[LAK on r2SCAN geometries] InGaZnO₄ (amorphous, quench rate = 3 K/ps), O atom (bonded to 1 In and 3 Zn; 3.34 Å from the defect) at an O vacancy with one H 4.4 Å away (charge +1; as H on metal; the missing O was bonded to 2 Ga and 1 Zn; the metals nearest to the vacant site are Ga at 1.8 Å, Ga at 2.0 Å, Zn at 2.7 Å, Zn at 2.9 Å and Zn at 3.2 Å) (remark: such values missed their lab check; a learned potential made the glass): ¹⁷O NMR quadrupolar coupling parameter C_Q = 0.87 MHz
[DD-PBE0 on HSE06 geometries] h-BN [P63/mmc], Mg on B's site next to a vacancy of N, at the measured lattice, charge -1, spin 1/2, about Cs symmetry, nucleus: B with 3 N at 1.43 Å, 2.42 Å from the atom with the most spin: ¹¹B Fermi contact term A_iso = 3.90 MHz, dipolar hyperfine coupling T of ¹¹B (A∥ = a_iso + 2T) = 3.07 MHz, C_Q(¹¹B) = 3.62 MHz, spin density integrated over the atom's Voronoi cell = 0.044 electrons
[HSE06 on r2SCAN geometries] 4H-SiC:Be (P63mc, [Be] = 1.3×10²¹ cm⁻³, 2.78% of C sites), neutral dopants periodically arranged on quasi-cubic sites (4 Si neighbors, symmetry 3m), undoped lattice constants from r2SCAN, SOC omitted (remark: not checked against measurements; another form is close in energy, and other methods may prefer it): v_VB/v_VB,0 after unfolding, at the one-hole-per-dopant energy = 0.95, Bloch character retained by the unfolded valence band at the energy to which one hole per dopant would empty it = 76 %, share of the band on Be in the valence band at the level that one hole per dopant would reach = 0.6 %, replaced-atom fraction of the undoped host valence band at the level that one hole per dopant would reach = 1.9 %
[r2SCAN-D4/SMD//B3LYP-D4] the aqueous oxidation of the Ge-H bond of Ge(GeH3)3-H (a cluster model of germanium) by H2O2 with HCl, 3 further explicit waters, etchant at 1 mol/L, its parts already together, one-step oxidation (remark: this method missed its lab check): Gibbs energy change ΔG for forming the prereaction complex from the separated reactants at 25 °C = 29.5 kJ/mol, ΔG_TS vs. isolated reactants (Ge–O + H–O formation, Ge–H + O–O scission, T = 25 °C) = 73.0 kJ/mol, Gibbs energy ΔG of the post-reactive complex relative to the reactants at infinite separation (25 °C) = -349.8 kJ/mol
[r2SCAN on HSE06 geometries] diamond-cubic germanium, N–vacancy pair (NGe–VGe), at the measured lattice, charge 0, spin 1/2, about Cs symmetry, nucleus: Ge with 4 Ge at 2.44 to 2.47 Å, 4.17 Å from the atom with the most spin, mean of 2 alike (remark: probably depends on the cell's size; sensitive to the k-mesh; rough, as it's sensitive to the k-mesh; the isotropic part lacks core polarization): a_iso(⁷³Ge) = -8.01 MHz, b(⁷³Ge) (hyperfine tensor with A∥ = a + 2b) = -2.41 MHz
[r2SCAN+rVV10] magnesium- and tungsten-doped TiO₂ anatase (1 Mg and 1 W in place of titanium in 16 formula units), lowest-energy ordering found, stress-free Pmm2 structure (remark: not checked against measurements): mean Ti–X distance (X = bonded atom) = 1.943 angstrom, ECN of Ti = 5.9, mean Mg–X distance (X = bonded atom) = 2.028 angstrom, ECN of Mg = 5.9, mean W–X distance (X = bonded atom) = 1.905 angstrom, ECN of W = 5.9
[r2SCAN meta-GGA] a-GaZnO (Ga:Zn = 1:1), O atom (bonded to 2 Ga and 1 Zn; to 3 Ga and 1 Zn without the defect; 3.91 Å from the defect) at interstitial H (charge -1; as a hydroxyl; nearest metals Ga at 2.4 Å, Ga at 2.6 Å, Zn at 2.7 Å, Ga at 2.8 Å and Ga at 2.8 Å) (remark: not checked against measurements; a learned potential made the glass; metals trap two of the electrons; without the cell's charged background, about 0.2 eV higher per unit of positive charge; with the core hole its sign may differ): O 1s binding energy shift without final-state effects, relative to the O average in the defect-free film = 0.18 eV, initial-state oxygen 1s core-electron binding energy minus that of the same atom without the defect = -0.88 eV
[r2SCAN+rVV10] Fe-doped zinc-blende AlN (8.33% of cations replaced), zero pressure, one Al₄₄Fe₄N₄₈ SQS (remark: not checked against measurements): ΔE vs. wurtzite (B4) = 44.1 meV per formula unit
[RPBE] tantalum at the coincidence-lattice interface between Ru(0001) and the N-terminated (000-1) face of wurtzite-structure AlN, one solute per 0.76 nm² of interface, lattice-matched at 4:3 surface cells with a 30° twist, mismatch strain of 0.5% and 0.5% taken up by AlN (remark: the same calculation in r2SCAN missed its lab check; an idealized interface, with no sites tried inside the AlN; includes a transfer of charge that parted faces wouldn't have): solute-induced change in the work of separation per solute atom in the Rice-Wang model, solute on the AlN side after fracture (negative = embrittling) = -1.91 eV
[r2SCAN+rVV10] rearranged bare (0001)-oriented beta-Si₃N₄ surface after adsorbing 2.7 × 10¹⁴ H atoms/cm², reaction H(g) → H(surface), surface unit cell of 1.50 nm² (remark: not checked against measurements; its edge-sharing tetrahedra may be unusually reactive): average ΔE of reaction over the coverage range from zero to the present coverage = -3.76 eV
[RPBE//rev-vdW-DF2] CH₃CH₂I* dissociation to CH₂CH₂I* + H* on CO/Ru(0001) with 9.8 CO species/nm², 1.02 nm² surface supercell (remark: any barrier to entering the layer is left out; only an estimate, as no saddle converged; further bonds break past the saddle): transition-state level on the energy profile, with the gas-phase reactant as zero = 2.07 eV
[transition-state theory on r2SCAN+rVV10] amorphous HfSiO4, reaction Si-O + HBr → Si-Br + H-O of one molecule with one Si-O bond, at one 1.6 Å bond picked for a low transition state and for a low product, with the attacked Si bonded to 4 O, and the leaving O to 2 Si at an angle of 130° to the bond (remark: not checked against measurements; a learned potential made the glass; other bonds change too; the search is unsure in glasses with a metal; the highest of 2 saddles; includes the molecule's move from another atom, where it may react more easily; the attacked bond doesn't fully break; a higher saddle may lie on the way; no tunnelling or back reaction): intrinsic rate constant at 400 °C with the molecule in place at the bond (log10 of the value in s⁻¹) = 11.3, intrinsic rate constant at 900 °C with the molecule in place at the bond (log10 of the value in s⁻¹) = 11.9
[HSE06+D3(BJ)] interstitial oxygen close to the interface of a-HfO₂ on 1L MoS₂, inside the amorphous HfO₂ film, 5.5 Å off interface 1, +1 state bonded to 1 hafnium and 1 oxygen, -2 state bonded to 3 hafnium (remark: one site in one model; a metastable level; includes a wider rearrangement of the stack; the defect moves or rebonds away from this site; its depth differs with its charge; this method missed its lab check): energy separation from the monolayer MoS₂ VBM up to the (0/-1) transition level = 1.30 eV, (0/-1) defect level below E_C of 1L MoS₂ = 0.82 eV, 0/-1 CTL referenced to the VBM of amorphous HfO₂ = 2.16 eV, E_c − E(0/-1), amorphous HfO₂ = 3.39 eV, energy separation from the monolayer MoS₂ VBM up to the (-1/-2) transition level = 0.94 eV, (-1/-2) defect level below E_C of 1L MoS₂ = 1.18 eV
[DD-PBE0 on HSE06 geometries] alpha-quartz SiO2 [P3221], Ge on Si's site next to Mg on Si's site, charge -1, spin 1/2, about C1 symmetry, nucleus: Si with 4 O at 1.61 to 1.63 Å, 3.76 Å from the atom with the most spin (remark: HSE06, which gave the structure, may spread the hole too far; the isotropic part lacks core polarization): isotropic hyperfine constant a(²⁹Si) = 13.6 MHz, ²⁹Si dipolar hyperfine coupling T (A∥ = a_iso + 2T) = -1.38 MHz
[TASK] interstitial O near the interfaces of the HfO₂/SiO₂/Si(110) structure, 0.4 Å into the Si from interface 1, the upper (110) face of Si against SiO2, bonded to 2 Si at charge 0 (remark: one site in one model; shallow levels aren't counted): stable charge state throughout the Si band gap = 0.00 e
[r2SCAN+rVV10//rev-vdW-DF2] decomposition step of surface-bound cyclic CH₂CH₂CH₂CH₂CH₂CH₂CH₂CH₂ to cyclic CH₂CH₂CH₂CH₂CH₂CH₂CH₂CH plus adsorbed H on Pt(111) (remark: not checked against measurements): energy change of the surface reaction, each species adsorbed on its own = -0.21 eV
[r2SCAN on HSE06 geometries] alpha-gallium nitride, complex formed by a substitutional Be impurity at the Ga site and a substitutional In impurity at the Ga site (BeGa–InGa), charge 0, spin 1/2, about C1 symmetry, nucleus: N with 4 Ga at 1.95 Å, 2.99 Å from the atom with the most spin: ¹⁴N nuclear quadrupole coupling constant = 0.27 MHz, spin density integrated over the atom's Voronoi cell = 0.051 electrons
[r2SCAN meta-GGA] Ge on Ga's site with added H near the interface of Si3N4 on the polar faces of GaN, at a depth of 3.2 Å in GaN, measured from interface 1 between its Ga face (0001) and Si₃N₄ (remark: one site in one model; the passivant doesn't stay bonded at the defect; the same calculation in HSE06 missed its lab check): E_t − E_v (+2/0), GaN = 1.92 eV
[r2SCAN meta-GGA] a-GaZnO (Ga:Zn = 1:5), O atom (bonded to 4 Zn; 3.21 Å from the defect) at an O vacancy (charge 0; the missing O was bonded to 4 Zn; nearest metals Zn at 1.3 Å, Zn at 1.7 Å, Zn at 1.8 Å, Zn at 2.9 Å and Zn at 3.5 Å) (remark: not checked against measurements; a learned potential made the glass; with the core hole its sign may differ): O 1s binding energy shift without final-state effects, relative to the O average in the defect-free film = -0.05 eV, initial-state oxygen 1s core-electron binding energy minus that of the same atom without the defect = -0.01 eV
[rev-vdW-DF2] Ni(CH₃)Cl on the Al-terminated (100) surface of NiAl (remark: this method missed its lab check): formation energy w.r.t. Ni(s) + CH₄(g) + HCl(g) + H₂(g) = -2.33 eV
[DD-PBE0 on HSE06 geometries] B1 magnesium oxide, substitutional Pt impurity at the Mg site (PtMg), charge -1, spin 1/2, about D4h symmetry, nucleus: Pt with 6 O at 2.24 to 2.45 Å, part of the defect and with the most spin: spin density integrated over the atom's Voronoi cell = 0.762 electrons
[a mean-field microkinetic model on RPBE//rev-vdW-DF2 (worse than guessing on published processes)] thermal ALD recipe for PtSi (pulse order: Pt(CH₂CHCH₂)₂, Si₂H₆) on PtSi(011) with Si surface termination (b < a < c cell), doses: 10 Pa for 2 s then 100 Pa for 10 s, with 5 s purges (remark: this model missed its lab check; growth from the precursor alone may be false; the model has no sink for the precursor's carbon, so any that stays limits growth; saturation is unsure, as dense layers rebuild the surface; no growth of PtSi; that may be false, as this functional puts deposition too far uphill): net Pt GPC at 200 °C = 0.041 atoms/nm², net Si GPC at 200 °C = 0.035 atoms/nm²
[HSE06 on r2SCAN geometries] a-InGaZnO (In:Ga:Zn = 1:2:1), Ga atom (bonded to 4 O; 2.89 Å from the defect) at an O vacancy holding one H (charge +1; as H on metal; the missing O was bonded to 1 In and 2 Ga; nearest metals Ga at 1.7 Å, In at 2.7 Å, Ga at 2.9 Å, Ga at 3.0 Å and Zn at 3.1 Å) (remark: such values missed their lab check; a learned potential made the glass): NQCC C_Q for Ga-71 = 37.2 MHz
[r2SCAN+rVV10 with HSE06 band edges] Al4Sb3As [P-43m], W on Al's site, an ordered alloy (remark: such peaks were too low in GaN): peak emission energy E_em for hole capture at charge 0 (if radiative) = 0.60 eV